First-principles data

According to DD-r2SCANH with spin-orbit coupling, TlHgF<sub>3</sub> in Pnma has a calculated bandgap energy of 5.06 eV.